Simulation summary

HSE06 on r2SCAN geometries predicts that an O atom (neighbours In at 2.14 Å (which has 4 O), In at 2.28 Å (6 O), In at 2.32 Å (5 O), In at 2.32 Å (6 O); 2.75 Å from the defect) at an O vacancy (charge +1; the missing O was bonded to 2 In and 2 Zn; nearest metals Zn at 2.0 Å, In at 2.1 Å, In at 2.3 Å, Zn at 2.5 Å and In at 3.2 Å) in amorphous In-Ga-Zn-O (In:Ga:Zn = 1:1:2) (remark: a learned potential made the glass; this form is never the stable one in HSE06) has a s contribution to the local spin moment in the PAW sphere of 0.008 electrons and a p contribution to the atom's net spin in its projector augmented-wave (PAW) sphere of 0.042 electrons.
DFT-r2SCAN predicts that an In atom (neighbours O at 2.05, 2.08, 2.11, 2.24 and 2.26 Å; nearest metal In at 2.99 Å; 4.43 Å from the defect) at an O vacancy holding one H (charge 0; as H on metal; the missing O was bonded to 2 In and 2 Zn; nearest metals In at 1.8 Å, In at 2.2 Å, Zn at 2.3 Å, Zn at 2.5 Å and Ga at 4.0 Å) in amorphous InGaZnO4 of low density (5.24 g/cm³) (remark: a learned potential made the glass; this form is never the stable one in HSE06) has a s contribution to the local spin moment in the PAW sphere of 0.002 electrons, a p contribution to the atom's net spin in its projector augmented-wave (PAW) sphere of 0.002 electrons and a d contribution to the atomic spin moment inside the PAW sphere of 0.001 electrons.
DFT-r2SCAN predicts that an H atom (neighbours Zn at 1.73 Å (which has 4 O), Zn at 1.80 Å (4 O); nearest O at 2.47 and 2.67 Å) at interstitial H (charge 0; as H on metal; nearest metals Zn at 1.7 Å, Zn at 1.8 Å, Zn at 3.0 Å, Zn at 3.2 Å and Zn at 3.3 Å) in amorphous Ga-Zn-O with Ga:Zn = 1:5 (remark: a learned potential made the glass; this form is never the stable one in HSE06) has a s contribution to the local spin moment in the PAW sphere of 0.151 electrons.
HSE06 on r2SCAN geometries gives a Zn atom (neighbours O at 1.91, 1.93, 2.02 and 2.04 Å; nearest metal Ga at 3.05 Å; 4.2 Å from the defect) at an O vacancy holding one H (charge 0; as H on metal; the missing O was bonded to 3 Ga; nearest metals Ga at 1.5 Å, Ga at 2.0 Å, Ga at 2.7 Å, Zn at 2.8 Å and Zn at 3.4 Å) in amorphous Ga-Zn-O with Ga:Zn = 2:1 (remark: a learned potential made the glass; this form is never the stable one in HSE06) a s contribution to the local spin moment in the PAW sphere of 0.004 electrons, a p contribution to the atom's net spin in its projector augmented-wave (PAW) sphere of 0.002 electrons and a d contribution to the atomic spin moment inside the PAW sphere of 0.001 electrons.
HSE06 on r2SCAN geometries gives an O atom (neighbours Ga at 1.82 Å (which has 4 O), Ga at 1.85 Å (4 O), Zn at 1.90 Å (3 O); 2.76 Å from the defect) at an O vacancy holding two H (charge +1; as H2; the missing O was bonded to 1 In and 2 Ga; nearest metals Ga at 2.1 Å, In at 2.5 Å, Ga at 2.6 Å, Ga at 2.9 Å and Ga at 3.4 Å) in amorphous In-Ga-Zn-O (In:Ga:Zn = 1:4:1) (remark: a learned potential made the glass; this form is never the stable one in HSE06) a s contribution to the local spin moment in the PAW sphere of 0.003 electrons and a p contribution to the atom's net spin in its projector augmented-wave (PAW) sphere of 0.042 electrons.
DFT-r2SCAN gives a Zn atom (neighbours O at 1.95, 1.96, 2.14 and 2.18 Å; nearest metal Zn at 2.91 Å; 1.96 Å from the defect) at an O vacancy (charge +1; the missing O was bonded to 4 Zn; nearest metals Zn at 1.9 Å, Zn at 2.0 Å, Zn at 2.3 Å, Zn at 2.5 Å and Zn at 2.6 Å) in amorphous In-Ga-Zn-O (In:Ga:Zn = 1:3:6) (remark: a learned potential made the glass; it may ionize in a larger cell; this form is never the stable one in HSE06) a s contribution to the local spin moment in the PAW sphere of 0.028 electrons, a p contribution to the atom's net spin in its projector augmented-wave (PAW) sphere of 0.025 electrons and a d contribution to the atomic spin moment inside the PAW sphere of 0.006 electrons.
LAK on r2SCAN geometries gives an In atom (neighbours O at 2.05, 2.07, 2.14, 2.15 and 2.40 Å; nearest metal In at 3.35 Å; 4.3 Å from the defect) at an O vacancy (charge +1; the missing O was bonded to 2 Ga and 1 Zn; nearest metals Ga at 1.7 Å, Ga at 1.8 Å, Zn at 2.0 Å, Ga at 2.7 Å and Zn at 3.4 Å) in amorphous In-Ga-Zn-O (In:Ga:Zn = 1:3:2) (remark: a learned potential made the glass; this form is never the stable one in HSE06) a s contribution to the local spin moment in the PAW sphere of 0.001 electrons, a p contribution to the atom's net spin in its projector augmented-wave (PAW) sphere of 0.001 electrons and a d contribution to the atomic spin moment inside the PAW sphere of 0.000 electrons.
HSE06 on r2SCAN geometries predicts that a Zn atom (neighbours O at 1.87, 1.93, 2.01 and 2.03 Å; nearest metal Zn at 2.97 Å; 4.43 Å from the defect) at an O vacancy (charge +1; the missing O was bonded to 1 In, 1 Ga and 1 Zn; nearest metals Ga at 1.7 Å, In at 2.3 Å, Zn at 2.4 Å, In at 2.9 Å and Zn at 3.2 Å) in amorphous In-Ga-Zn-O (In:Ga:Zn = 4:2:3) (remark: a learned potential made the glass; it may ionize in a larger cell; this form is never the stable one in HSE06) has a s contribution to the local spin moment in the PAW sphere of 0.003 electrons, a p contribution to the atom's net spin in its projector augmented-wave (PAW) sphere of 0.002 electrons and a d contribution to the atomic spin moment inside the PAW sphere of 0.001 electrons.
HSE06 on r2SCAN geometries predicts that a Ga atom (neighbours O at 1.83, 1.87 and 1.89 Å; nearest metal Ga at 2.63 Å; 1.85 Å from the defect) with the most spin in its sphere at an O vacancy holding one H (charge 0; as H on metal; the missing O was bonded to 3 Ga; nearest metals Ga at 1.7 Å, Ga at 1.9 Å, Ga at 2.1 Å, Ga at 3.4 Å and Ga at 3.5 Å) in amorphous Ga-Zn oxide (Ga:Zn = 5:1) (remark: a learned potential made the glass; it may ionize in a larger cell; this form is never the stable one in HSE06) has a s contribution to the local spin moment in the PAW sphere of 0.083 electrons, a p contribution to the atom's net spin in its projector augmented-wave (PAW) sphere of 0.070 electrons and a d contribution to the atomic spin moment inside the PAW sphere of 0.012 electrons.
HSE06 on r2SCAN geometries gives an O atom (neighbours Ga at 1.89 Å (which has 4 O), Ga at 1.93 Å (4 O), Ga at 2.00 Å (5 O); 2.53 Å from the defect) at an O vacancy (charge +1; the missing O was bonded to 3 Ga; nearest metals Ga at 1.8 Å, Ga at 1.8 Å, Ga at 2.8 Å, Ga at 3.1 Å and Ga at 3.6 Å) in Ga₂O₃ in the amorphous state (remark: a learned potential made the glass; this form is never the stable one in HSE06) a s contribution to the local spin moment in the PAW sphere of 0.012 electrons and a p contribution to the atom's net spin in its projector augmented-wave (PAW) sphere of 0.078 electrons.
LAK on r2SCAN geometries predicts that a Zn atom (neighbours O at 1.95, 1.97 and 2.01 Å; nearest metal Zn at 3.08 Å; 1.95 Å from the defect) with the most spin in its sphere at an O vacancy (charge +1; the missing O was bonded to 3 Zn; nearest metals Zn at 1.9 Å, Zn at 1.9 Å, Zn at 2.5 Å, Zn at 3.0 Å and Zn at 3.0 Å) in amorphous In-Ga-Zn oxide (In:Ga:Zn = 1:1:4) (remark: a learned potential made the glass; it may ionize in a larger cell; this form is never the stable one in HSE06) has a s contribution to the local spin moment in the PAW sphere of 0.062 electrons, a p contribution to the atom's net spin in its projector augmented-wave (PAW) sphere of 0.044 electrons and a d contribution to the atomic spin moment inside the PAW sphere of 0.003 electrons.
LAK on r2SCAN geometries gives an O atom (neighbours Ga at 1.90 Å (which has 3 O), Zn at 1.96 Å (4 O), Zn at 1.97 Å (4 O), Zn at 2.13 Å (3 O); 2.84 Å from the defect) at an O vacancy holding one H (charge 0; as H on metal; the missing O was bonded to 2 Ga and 2 Zn; nearest metals Ga at 1.6 Å, Ga at 1.7 Å, Zn at 2.1 Å, Zn at 2.4 Å and Zn at 2.9 Å) in amorphous Ga-Zn-O with Ga:Zn = 1:1 (remark: a learned potential made the glass; this form is never the stable one in HSE06) a s contribution to the local spin moment in the PAW sphere of 0.011 electrons and a p contribution to the atom's net spin in its projector augmented-wave (PAW) sphere of 0.073 electrons.